Simulation summary

## Ba₃LaS₄(110) surface (space group P2/c), 11.1 Å slab
HSE06 results
remark: doubtful: it includes the strain energy of another functional's geometry
surface energy: 0.6 J/m2

## FeNi₅(010) surface (space group Cmmm), 15.6 Å slab
LDA results
remark: doubtful: it includes the strain energy of another functional's geometry
surface energy: 3.1 J/m2

## Au6CuAl2 (space group Fmmm)
vdW-DF2 results
density of states within about 0.2 eV of the Fermi level: 0.278 states/eV per atom

## GeSi₄C₂ (space group Cm), neutral silicon vacancy (site 1 of 8), supercell of 42 atoms
r2SCAN results
largest shift of a host atom: 0.427 Å

## PdCu₃, film with its surfaces parallel to the (100) planes, thickness of about 7 Å, with substitution of the outermost Cu by Li
HSE06 results
work function: 3.5 eV

## IrNi (space group I41/amd), (001) surface, 7.5 Å film
r²SCAN+rVV10 results
remark: doubtful: it includes the strain energy of another functional's geometry
surface energy: 3.5 J/m2

## CuAsF₅ (space group C2/c), 2D sheet, 2-layer-thick film
r²SCAN+D4 results
remark: not the ground state
hole mass (harmonic mean over directions): 1.440 m_e
largest spin moment on one atom: 0.785 μB

## LiTl2FeF6 (space group Fm-3m), neutral F vacancy, 40-atom cell, from the pure elements
r2SCAN results
remark: doubtful: the run may have ended in a false, metastable or unconverged electronic or spin state
formation energy: 4.3 eV